Simulation summary

Task: estimate the CAM-B3LYP result for trigonal K6OSe2 [P-3m1].
Answer: median photon energy hν for optical transitions 9.809 eV

Task: estimate the BLYP result for trigonal Ba2Sr2Pt2AuZn [P3m1] ((4,4) superlattice) (remark: doubtful: differences from other cells or methods may come from unequal k-meshes, smearings or other settings).
Answer: density of states within about 0.4 eV of the Fermi energy 0.600 states/eV per atom